Calculated properties

amorphous SiO2 with a monoclinic HfO2(001) overlayer, O vacancy (charge 0; 0.7 Å into the monoclinic HfO2 from the interface; nearest its centre are Hf at 1.7 Å, Hf at 1.7 Å and O at 2.4 Å) in a stack by PBEsol on HSE06 geometries (remark: atoms' shifts narrowly missed their lab check; one small model of the interface) => defect-induced chemical shift of the oxygen 1s binding energy (initial state, one atom, higher-valued of 2 environments at 3.3 Å from the defect centre) -0.01 eV, change in initial-state O 1s binding energy caused by the defect at one atom 3.5 Å from its centre -0.26 eV, change in initial-state Hf 4f binding energy caused by the defect at one atom 3.7 Å from its centre 0.03 eV